DFT results

Q: What does DD-PBE0 on HSE06 geometries give for a Cu atom occupying a Hf lattice site in monoclinic HfO2 in P2_1/c (charge -2, spin 1/2, about C1 symmetry, nucleus: Hf with 7 O at 2.01 to 2.27 Å, 3.6 Å from the atom with the most spin) (remark: hardly checked against measurements for such a metal; the isotropic part lacks core polarization)?
A: The Hf-177 isotropic HFCC is 8.04 MHz and the axial hyperfine constant b of hafnium-177 with A∥ = a + 2b is 0.60 MHz.

Task: estimate the PBEsol on HSE06 geometries result for a vacancy of Hf next to a vacancy of O in HfZrO4 in Pc (polar orthorhombic phase, Hf and Zr in alternate (001) planes, charge -3, spin 1/2, on the O site with 2 Hf and 1 Zr at a mean 2.11 Å, about C1 symmetry, nucleus: Hf with 6 O at 2.02 to 2.23 Å, 3.54 Å from the atom with the most spin) (remark: hardly checked against measurements for such a metal; the isotropic part lacks core polarization).
Answer: Hf-177 isotropic HFCC 108 MHz and axial hyperfine constant b of hafnium-177 with A∥ = a + 2b 10.2 MHz

Q: What does hybrid DFT (HSE06) give for a vacancy on the Hf sublattice in hafnon (HfSiO4) (charge -1, spin 1/2, about C1 symmetry, nucleus: Hf with 8 O at 2.09 to 2.28 Å, 4.23 Å from the atom with the most spin) (remark: this charge is never the stable one; the isotropic part lacks core polarization)?
A: The Hf-177 isotropic HFCC is -1.21 MHz and the axial hyperfine constant b of hafnium-177 with A∥ = a + 2b is 0.13 MHz.